Compound  Symmetry  Functional  Result  measured
orthorhombic CaVO3  Pnma  r2SCAN+U  average volume per atom 10.8 Å³/atom  -
Bi2Rb3Br9  #1  r2SCAN+rVV10  density ρ 4.59 g cm⁻³; atomization energy per atom 2.85 eV per atom  Bi2Rb3Br9 (phase not stated): density = 4.51 g/cm³ (single crystal)
V4O3F2  #164  r2SCAN+U+rVV10  ΔH_f -2.38 eV per atom  -
BaO2H2  #19  GGA-PBE  ΔH_f -1.78 eV per atom  BaO2H2 (phase not stated): formation enthalpy = -944.7 kJ/mol, or -1.958 eV/atom (298 K)
La2LiNaS4  #166  HSE  computed smallest direct band-gap energy E_g,dir 3.53 eV  -
TaZrN3  #62  r²SCAN  computed smallest direct band-gap energy E_g,dir 1.46 eV  -
NaCl-type CsF  -  G0W0@r2SCAN (with r2SCAN's spin-orbit coupling added)  computed G0W0+SOC direct band gap 9.42 eV; computed difference between the direct and fundamental band gaps (G0W0+SOC) 0.38 eV  -
PtIBr  #2  r2SCAN+rVV10  average volume per atom 30.7 Å³/atom  -